Sc3Co2Si3 (Cmcm), at 10 GPa by PBEsol => lattice constant a 3.817 Å, lattice constant b 9.620 Å, lattice constant c 12.43 Å, density 4.906 g/cm³, mean distance to the nearest neighbour 2.400 Å, shortest distance from Si to its first shell of neighbours 2.216 Å
Mo3N4W (P-6m2) by PBEsol => lattice constant a 2.837 Å, lattice constant c 11.35 Å, density 11.08 g/cm³, mean distance to the nearest neighbour 2.144 Å, shortest distance from Mo to its first shell of neighbours 2.138 Å, longest distance from Mo to its first shell of neighbours 2.226 Å